Formula; Symmetry; System; Theory; Remark; Result
Ir; Fm-3m, #225; oxygen interstitial at a coherent twin boundary (CTB) lying on (111); r2SCAN; -; "Bader charge of O at the lowest-energy site in the fault -0.95 e; dNN(O), lowest-energy fault site 1.945 Å; QTAIM charge of O at a site remote from the fault -0.95 e; nearest-neighbor distance of O far from the fault 1.945 Å; defect relaxation volume away from the fault, in the bulk-like region 11.4 Å³"
clean m-ZrO2(-111); -; "O atom (in C5H7O2; bonded to C, and to Zr of the surface; one of 2 alike) of reacted acetylacetone (enol) (split into C5H7O2 (on Zr) and H (on O)), coverage 0.75 per nm²"; r2SCAN on r2SCAN+rVV10 geometries; other products may be lower; "ground-state Bader charge of O -1.25 e; Bader charge on O in the core-hole state, including the charge of the hole -0.75 e; increase in the adsorbate's Bader electron population with the core hole (an overestimate of the charge transfer) 0.20; max–min spread in initial-state O 1s chemical shifts among like atoms 0.11 eV"
(101) surface of α-cristobalite SiO2 with a single-silanol density of 4.9 nm⁻²; -; "surface O atom (bonded to Si, and to Ga of the adsorbate; 0.3 Å below the adsorbate-free surface's top heavy atom) beside the adsorbed product of the step Ga-O-H* + Hf(NMe2)4 → Ga-O-Hf(NMe2)3* + HNMe2 (earlier: GaMe3 binds at O-H and loses Me as CH4, then H2O replaces the grafted group's Me with OH, releasing CH4 (twice)), coverage 0.61 per nm²"; r2SCAN on r2SCAN+rVV10 geometries; the product may have lower forms; "ground-state Bader charge of O -1.49 e; Bader charge on O in the core-hole state, including the charge of the hole -0.83 e"
OH-terminated amorphous InGaZnO4 (6.9 OH nm⁻²); -; O atom (bonded to C) of intact adsorbed CO, coverage 0.86 per nm²; r2SCAN on r2SCAN+rVV10 geometries; "one small patch, and a learned potential made the glass; the surface is metastable, as it has a lower form; at best metastable, as a reacted form is lower; a bond of the surface opens"; "ground-state Bader charge of O -1.19 e; Bader charge on O in the core-hole state, including the charge of the hole -0.69 e; increase in the adsorbate's Bader electron population with the core hole (an overestimate of the charge transfer) 0.50"